First-principles data

Compound	Symmetry	Theory	Lowest ω_opt(Γ) (< 0 if imaginary) [cm⁻¹]	Average high-frequency dielectric constant	n_avg (long-wavelength limit, mean over directions)	Optical anisotropy Δn (ne − no)
tetragonal K2TlTaSe4	I-42m	r2SCAN meta-GGA	37.71	4.901	2.214	0.349